Q: What does rev-vdW-DF2//r²SCAN+rVV10 give for the reaction Al* + 3 F* + 3 HBr(g) → Al vacancy + AlBr3(g) + 3 HF(g) at a top Al atom (originally bonded to 2 O and 2 F) on amorphous Al2O3 with 7.2×10¹⁴ F atoms/cm² (in-plane supercell area: 1.11 nm2) (remark: r2SCAN+rVV10 missed its lab check on which materials etch; one patch of a glass that a learned potential made; the surface is metastable, as it has a lower form)?
A: The ΔE_overall per atom removed is 3.49 eV.

Q: What does ωB97M-V//r²SCAN+rVV10 give for the reaction Sc* + 3 F* + HCOOH(g) → Sc vacancy + ScF2(HCOO)(g) + HF(g) at a top Sc atom (originally bonded to 5 F) on fivefold-coordinated site on ScF3(100) (in-plane supercell area: 1.62 nm2) (remark: r2SCAN+rVV10 missed its lab check on which materials etch; the vacancy's form may be peculiar to r2SCAN+rVV10)?
A: The ΔE_overall per atom removed is 5.08 eV.